Simulation summary

[LDA] monoclinic TiGeSi (C2/c, monoclinic): shortest distance between two atoms = 2.538 Å
[GGA-PBEsol] RuCuAl4 (P21/m): shortest distance between two atoms = 2.477 Å